Simulation summary

With DFT-r2SCAN, we obtain for a Ga atom (bonded to 4 O at 1.83 to 1.90 Å) (the highest in coupling of 4 such) in amorphous InGaZnO4 of low density (5.53 g/cm³) (defect-free, quenched sample 2) (remark: such values missed their lab check; a learned potential made the glass) a C_Q (e²qQ/h) of ⁷¹Ga of 23.1 MHz and a quadrupolar asymmetry parameter ηQ of 0.37.
Calculations on the reaction Si-H* + PH2(tBu) → Si-PH(tBu)* + H2 (PH2(tBu) = (tert-butyl)phosphine) on Si(110) slab with one H adsorbed on each Si atom of the top layer (10 Pa gas pressure, 1.25 nm² cell) with transition-state theory on r2SCAN+rVV10 (remark: this method missed its lab check on sticking probabilities; with estimated vibrations) yield an Arrhenius activation energy of the surface reaction starting from the adsorbed state at 250 °C of 1.84 eV, a log10(ν / s⁻¹) of the reaction out of the adsorbed state at 250 °C of 12.0, a log10(k/s⁻¹) from the adsorbed state at 250 °C of -5.7, a log10 of the rate constant of the reverse reaction in s⁻¹ at 250 °C of -4.6 and a log10 of the reaction probability per surface collision at 250 °C of -19.8.
Calculations on gaseous WEtCl5 with PBE0-D3(BJ) yield a dipole moment μ of 2.14 D, a highest occupied molecular orbital eigenvalue, ε_HOMO of -8.21 eV, a theoretical E_gap (HOMO-LUMO) of 3.61 eV, a zero-point vibrational energy (ZPVE) of 187.2 kJ mol⁻¹, an absolute entropy at 298 K (standard state) of 479 J/(mol K) and a harmonic ν̃ of the most intense IR band of 383 cm-1.
With DFT-r2SCAN, we obtain for near-interface oxygen vacancy in a-SiO2/a-InGaZnO4 (3.3 Å from interface 1 in a-InGaZnO4, coordinated by 1 Ga, 1 In and 2 Zn) (remark: one site in one model; one charge is only metastable; includes a wider rearrangement of the stack; not converged with the cell's size; a lower structure may be missing; the same calculation in HSE06 missed its lab check) a (+2/+1) charge transition level above the VBM of amorphous InGaZnO4 of 2.77 eV.
Calculations on the gas-phase dissociation TiF4(NH3)⁻ → TiF3(NH3)⁻ (as loosely held pieces) + F with ωB97M-V//ωB97X-D3(BJ) (remark: not checked against measurements; a ground state's spin is unsure; spin-contaminated) yield a 0 K dissociation energy of 6.27 eV.
Calculations on HfO2:Al (6.25 cat%) in the monoclinic P21/c phase with compensating V_O on 1.56% of sites (on a (111) polar-phase template at +3% epitaxial strain, in its own energetically favored orientation, one Hf30Al2O63 quasirandom configuration) with r2SCAN+rVV10 yield a mass density of 9.997 g/cm3 and an ω_eff of the polar phonons of 313 cm-1.
Calculations on the V_O–V_O complex in cubic yttria (charge +1, spin 1/2, about C2 symmetry, nucleus: Y with 4 O at 2.23 to 2.24 Å, with the most spin) with DFT-HSE06 yield a net spin within the atom's Voronoi cell of 0.180 electrons, a s-orbital spin population in the atom's PAW sphere of -0.003 electrons, a local p-channel spin population (PAW-sphere projection) of 0.038 electrons, a Nd↑ − Nd↓ in the atom's PAW sphere of 0.062 electrons and a Nf↑ − Nf↓ in the atom's PAW sphere of 0.002 electrons.
Calculations on a single adsorbed titanium atom on bare (0001)-oriented theta-TaN terminated by its tantalum plane with RPBE (remark: the same calculation in r2SCAN+rVV10 missed its lab check on barriers) yield a lowest hopping diffusion barrier of 0.190 eV.
With ωB97M-V//ωB97X-D3(BJ), we obtain for the gas-phase electron-impact dissociative ionization Rh(CO)(PH3) + e⁻ → PH3⁺ + Rh(CO) + 2e⁻ (remark: not checked against measurements) a reaction threshold energy from thermochemistry at 0 K of 11.17 eV.
Calculations on zirconium on a rhodium site at a coherent twin boundary (CTB) on (111) in Rh (rhodium metal) (Fm-3m) with DFT-r2SCAN (remark: not checked against measurements) yield a segregation energy at the site closest to the fault plane (negative = bound) of -0.048 eV and a segregation energy at the lowest-energy site near the fault (negative = bound) of -0.146 eV.
Calculations on the surface dissociation step AlH(CH3)I* + * → Al(CH3)I* + H* on Al/Sc-terminated Al3Sc(111) with harmonic transition-state theory on optB88-vdW//rev-vdW-DF2 (remark: the same calculation in rev-vdW-DF2 missed its lab check on barriers) yield a 200 °C forward rate constant, log10(k/s⁻¹) of 12.9, a 300 °C forward rate constant, log10(k/s⁻¹) of 12.9, a 400 °C forward rate constant, log10(k/s⁻¹) of 13.0, a log10 of the reverse rate coefficient in s⁻¹ per surface site at 300 °C, for unit coverages of the reacting species of 10.0 and a log10 of the fraction of gas-phase collisions with the surface that lead to reaction at 300 °C of 0.0.
Calculations on atomic O adsorbed on Si-terminated tetragonal MoSi2(112) precovered with 14.5 O per nm² (1.24 nm² cell) with optB88-vdW//rev-vdW-DF2 (remark: the same calculation in rev-vdW-DF2 missed its lab check on clean surfaces; the surface itself rearranges; the layer has a lower arrangement that the search missed; may include a further rebuilding of the surface) yield an energy of formation from H2O(g) and H2(g) of -0.98 eV and an adsorption energy relative to that on the clean surface (positive = destabilized) of 0.04 eV.
Calculations on a V_Si center in zinc-blende SiGe (an ordered alloy, charge -1, spin 3/2, about Td symmetry, nucleus: Ge with 3 Si at 2.42 Å, with the most spin, mean of 4 alike) with DD-PBE0 on HSE06 geometries yield a net spin within the atom's Voronoi cell of 0.322 electrons.
With rev-vdW-DF2, we obtain for CHNC adsorbed on Si-terminated IrSi(011) (axes b < a < c) (remark: this method missed its lab check) an energy of formation from CH4(g), NH3(g) and H2(g) of 3.77 eV.
Calculations on gaseous Ti(SiH3)Cl3⁺ (doublet, rearranged, cation of: trichloro(silyl)titanium) with ωB97X-D3(BJ) yield a distance between the titanium and silicon atoms of 2.870 Å and a shortest Ti–Cl interatomic distance of 2.152 Å.
With scalar-relativistic Hartree-Fock, we obtain for a free pair of neutral oxygen and zinc atoms (lowest state identified, atoms colliding head-on, vs. initial relative kinetic energy) (remark: not checked against measurements) a closest-approach distance at 1000 eV of 0.3899 Å and a closest-approach distance at 3000 eV of 0.2463 Å.